Simulation summary

compound	theory	remark	magnetic moment per atom [μ_B/atom]
σ-nickel(II) pyrophosphate	r2SCAN+rVV10	not the ground state	0.4